Calculated properties

Calculations on the etch step (*NH)2(*O)SiF + HF(g) + HF(g) → (*NH)(*O)SiF2···*NH2 + HF(g) (HF adding across the Si-N back bond, with a second HF as the proton's relay; NH in place of two of the site's O neighbours) on hydroxylated (101) surface of α-cristobalite SiO2 with 4.9 single silanol groups nm⁻² (simulation cell with a 1.63 nm² cross-section parallel to the surface) with r2SCAN+rVV10 (remark: the saddle covers only a later part of the step) yield a r(Si-F) at the TS, bond formed of 2.32 angstrom, a r(F-H) at the TS, bond formed of 1.16 angstrom, a r(N-H) at the TS, bond formed of 1.06 angstrom, a F-H interatomic distance at the saddle point, shorter of two bonds the reaction breaks of 1.12 angstrom, a F-H interatomic distance at the saddle point, longer of two bonds the reaction breaks of 1.64 angstrom and a lower bound on the imaginary-mode wavenumber of the transition state of 163 1/cm.